Task: estimate the r2SCAN result for an In atom (bonded to 5 O; 3.80 Å from the defect) at an O vacancy holding one H (charge -1; as H on metal; the missing O was bonded to 1 In, 1 Ga and 2 Zn; nearest metals Ga at 1.9 Å, In at 2.2 Å, Zn at 2.2 Å, Zn at 2.7 Å and Zn at 3.6 Å) in non-crystalline InGaZnO4 formed by cooling at 270 kelvin per picosecond (remark: such values missed their lab check, which had only other elements; a learned potential made the glass; it may ionize in a larger cell; metals trap two of the electrons, and in HSE06 such forms are almost never as stable as charge +1).
Answer: C_Q(¹¹⁵In) 165 MHz and EFG tensor asymmetry 0.16